1. KSc4Zr4Nb2C9F2 (space group R3m): r²SCAN+rVV10 formation enthalpy -1.3 eV atom⁻¹